Simulation summary

DFT (PBEsol) gives cubic ordered CsBr0.25Cl0.75 (space group Im-3m) a longitudinal speed of sound in a polycrystal of 2.736 km/s, a transverse speed of sound in a polycrystal of 1.573 km/s and an elastic Debye temperature of 159.0 K.
DFT (PBEsol) predicts that cubic Y3ThN4 (yttrium thorium nitride) (space group Pm-3m) has a longitudinal speed of sound in a polycrystal of 6.555 km/s, a transverse speed of sound in a polycrystal of 3.839 km/s and an elastic Debye temperature of 513.2 K.
PET-OMAD-S+D3(BJ) (machine-learned potential) gives In6As3SbP2 (space group P31m) a longitudinal speed of sound in a polycrystal of 4.074 km/s, a transverse speed of sound in a polycrystal of 2.108 km/s and an elastic Debye temperature of 233.4 K.
PET-MAD-S 1.6 (machine-learned potential) gives monoclinic ordered Sn0.375Si0.25Ge0.375 (space group Cm) a longitudinal speed of sound in a polycrystal of 4.356 km/s, a transverse speed of sound in a polycrystal of 2.445 km/s and an elastic Debye temperature of 270.9 K.
DFT (PBEsol) gives Ag2TlInI4 (space group I422) a longitudinal speed of sound in a polycrystal of 2.285 km/s, a transverse speed of sound in a polycrystal of 1.154 km/s and an elastic Debye temperature of 121.9 K.
MACE-MPA-0 (machine-learned potential) gives InGa2Al2AsP4 (space group Cm) a longitudinal speed of sound in a polycrystal of 6.010 km/s, a transverse speed of sound in a polycrystal of 3.254 km/s and an elastic Debye temperature of 383.5 K.
MACE-MPA-0 (machine-learned potential) predicts that B1 CdSe has a longitudinal speed of sound in a polycrystal of 3.701 km/s, a transverse speed of sound in a polycrystal of 1.978 km/s and an elastic Debye temperature of 229.1 K. As measured, CdSe (P63mc) has a longitudinal speed of sound of 3.63 km/s, a transverse speed of sound of 1.54 km/s (single crystal, 300 K, piezoelectrically active shear mode) and a Debye temperature of 180 K.
DFT (PBEsol) gives KNa2N9 (space group C2/m) a longitudinal speed of sound in a polycrystal of 4.109 km/s, a transverse speed of sound in a polycrystal of 1.767 km/s and an elastic Debye temperature of 235.3 K.
PBE+D4 predicts that zinc-blende HgSe (remark: doubtful) has a longitudinal speed of sound in a polycrystal of 2.803 km/s, a transverse speed of sound in a polycrystal of 1.138 km/s and an elastic Debye temperature of 123.7 K. When HgSe (F-43m) is measured, the Debye temperature is 151 K.
PBE+D3(BJ) predicts that cubic ordered Mg0.75Cd0.25O (space group P-43m) has a longitudinal speed of sound in a polycrystal of 6.415 km/s, a transverse speed of sound in a polycrystal of 3.026 km/s and an elastic Debye temperature of 431.9 K.
PW91 predicts that diamond cubic Si (space group Fd-3m) has a longitudinal speed of sound in a polycrystal of 8.704 km/s, a transverse speed of sound in a polycrystal of 5.247 km/s and an elastic Debye temperature of 631.5 K. Experiment gives it a longitudinal speed of sound of 8.4 km/s (298 K), a transverse speed of sound of 5.34 km/s and a Debye temperature of 645 K (single crystal, 280 K).
DFT (PBEsol) predicts that tetragonal YInV2O8 (yttrium indium vanadium oxide) (space group I-4) has a longitudinal speed of sound in a polycrystal of 6.475 km/s, a transverse speed of sound in a polycrystal of 3.049 km/s and an elastic Debye temperature of 455.6 K.
PBE+D3 predicts that cubic MgO (magnesium oxide) (space group Fm-3m) has a longitudinal speed of sound in a polycrystal of 9.611 km/s, a transverse speed of sound in a polycrystal of 6.057 km/s and an elastic Debye temperature of 934.9 K. In the lab, it shows a longitudinal speed of sound of 9.692 km/s (periclase, single crystal, 298 K, isotropic average from single-crystal data), a transverse speed of sound of 6.04 km/s (rock salt, 293 K, Hill average of single-crystal constants, resonance) and a Debye temperature of 936 K (298 K, from elastic constants).
revPBE gives Cu3AgCl4 (space group P-43m) a longitudinal speed of sound in a polycrystal of 3.416 km/s, a transverse speed of sound in a polycrystal of 0.993 km/s and an elastic Debye temperature of 119.0 K.
DFT (PBEsol) predicts that Ga4AlAs5 (space group I-4) has a longitudinal speed of sound in a polycrystal of 5.068 km/s, a transverse speed of sound in a polycrystal of 2.896 km/s and an elastic Debye temperature of 336.9 K.
GFN1-xTB (tight binding) gives cubic CuAg3I4 (copper silver iodide) (space group P-43m) a longitudinal speed of sound in a polycrystal of 3.312 km/s, a transverse speed of sound in a polycrystal of 1.412 km/s and an elastic Debye temperature of 146.3 K.